Simulation summary

rhombohedral ordered Ta₀.₂₅Nb₀.₇₅S₂ (R3m) / rev-vdW-DF2 (remark: doubtful: the cells may differ in a second way, such as a distortion that only some of them made, so their differences needn't come from the stated change) / density of states N(E) averaged over approximately E_F ± 0.4 eV: 0.685 states/eV per atom / ΔH_mix relative to TaS₂ (R3m) and NbS₂ (R3m): -2.489 meV per atom
GeSi3C3Sn (P3m1), neutral H interstitial, 48-atom cell / DFT (PBEsol) (remark: doubtful: the cells may differ in a second way, such as a distortion that only some of them made, so their differences needn't come from the stated change) / density of states N(E) averaged over approximately E_F ± 0.4 eV: 0.124 states/eV per atom
orthorhombic AlCoTi (Cmcm), neutral missing Ti atom, 36-atom host supercell / DFT-LDA / density of states N(E) averaged over approximately E_F ± 0.4 eV: 0.872 states/eV per atom
tetragonal In₄SbSe₃ (I4/mmm), neutral Sb antisite on the Se site (site 2 of 2), 32-atom host supercell / HSE06 hybrid DFT / density of states N(E) averaged over approximately E_F ± 0.4 eV: 0.277 states/eV per atom
SrCaCo4GaB3 (C2) / DFT (PBEsol) / density of states N(E) averaged over approximately E_F ± 0.4 eV: 0.342 states/eV per atom
orthorhombic Nb₂TaN₃ (Imm2) / r2SCAN+D3(BJ) / density of states N(E) averaged over approximately E_F ± 0.4 eV: 0.097 states/eV per atom
orthorhombic MoVGe₄ (Cmmm) / WC / density of states N(E) averaged over approximately E_F ± 0.4 eV: 0.398 states/eV per atom
tetragonal In₂Sc₂Y₂O (I4/mmm) / SG4 (remark: doubtful: the average over energy may be far from the value at the Fermi level itself, and can even change the other way) / density of states N(E) averaged over approximately E_F ± 0.4 eV: 0.584 states/eV per atom
Mn3VCr3Ru (Pmmm) / AM05 (remark: doubtful) / density of states N(E) averaged over approximately E_F ± 0.4 eV: 1.067 states/eV per atom / spin polarization ratio near the Fermi energy: 37.71 % / maximum site-projected spin moment: 2.316 Bohr magnetons
Sr5Au2Ag (Fmmm) / HSE03 / density of states N(E) averaged over approximately E_F ± 0.4 eV: 0.566 states/eV per atom
trigonal PtCo₈Nb₃ (P3m1), Hf-on-Nb substitution (next to 12 Co, 1 Nb and 3 Pt), sublattice concentration 1/9 / SOGGA11 (remark: not the ground state) / density of states N(E) averaged over approximately E_F ± 0.4 eV: 1.373 states/eV per atom / spin polarization ratio near the Fermi energy: -5.18 % / net spin magnetisation per cell: 4.038 Bohr magnetons / maximum site-projected spin moment: 0.515 Bohr magnetons
orthorhombic InGaMn (Amm2) / r2SCAN meta-GGA / density of states N(E) averaged over approximately E_F ± 0.4 eV: 0.492 states/eV per atom / spin polarization ratio near the Fermi energy: -21.15 % / maximum site-projected spin moment: 3.502 Bohr magnetons
MnAl (Pm-3m), Pd substituting for Al, 1 in 16 / r2SCAN meta-GGA / density of states N(E) averaged over approximately E_F ± 0.4 eV: 0.530 states/eV per atom / spin polarization ratio near the Fermi energy: -37.84 % / net spin magnetisation per cell: 53.66 Bohr magnetons / maximum site-projected spin moment: 3.539 Bohr magnetons
orthorhombic GaRu₂La₅ (Fmmm) / rev-vdW-DF2 / density of states N(E) averaged over approximately E_F ± 0.4 eV: 0.868 states/eV per atom
tetragonal Ga₄ZnBa₂Ge₃ (P-4m2), neutral Zn antisite on the Ga site (site 3 of 3), 30-atom host supercell / DFT (PBEsol) / density of states N(E) averaged over approximately E_F ± 0.4 eV: 0.311 states/eV per atom
orthorhombic BiSn₃Pd₄Ba₂ (C222) / DFT (PBEsol) / density of states N(E) averaged over approximately E_F ± 0.4 eV: 0.529 states/eV per atom
CaAg2In2 (Fmmm), Na substituting for Ca, 1 in 6 / r2SCAN meta-GGA / density of states N(E) averaged over approximately E_F ± 0.4 eV: 0.409 states/eV per atom
trigonal WNb₄C₂N₃ (P3m1), F-on-C substitution (site 1 of 2), sublattice concentration 1/8 / HSE03 / density of states N(E) averaged over approximately E_F ± 0.4 eV: 0.217 states/eV per atom
WMo9Ge4Si2 (P1), Sn substituting for Si (next to 10 Mo), 1 in 4 / DFT (PBEsol) / density of states N(E) averaged over approximately E_F ± 0.4 eV: 0.658 states/eV per atom
rhombohedral Zn₂Ir₃ (R-3m), Hg-on-Zn substitution, sublattice concentration 1/14 / HSE06 hybrid DFT / density of states N(E) averaged over approximately E_F ± 0.4 eV: 0.408 states/eV per atom
tetragonal Y₂Sb (I4/mmm), Ge-on-Sb substitution, sublattice concentration 1/10 / r2SCAN+D3(BJ)-ATM+SOC / density of states N(E) averaged over approximately E_F ± 0.4 eV: 1.006 states/eV per atom
orthorhombic AlMn₄Ge (Pmc2₁), neutral Mn antisite on the Al site, 24-atom host supercell / HSE06 hybrid DFT / density of states N(E) averaged over approximately E_F ± 0.4 eV: 0.410 states/eV per atom / spin polarization ratio near the Fermi energy: -37.21 % / net spin magnetisation per cell: 63.75 Bohr magnetons / maximum site-projected spin moment: 3.943 Bohr magnetons
ZrGe (Cmcm) / HSE06 hybrid DFT / density of states N(E) averaged over approximately E_F ± 0.4 eV: 0.307 states/eV per atom
rhombohedral Cu₃Pt₅ (R-3m) / r2SCAN meta-GGA / density of states N(E) averaged over approximately E_F ± 0.4 eV: 0.692 states/eV per atom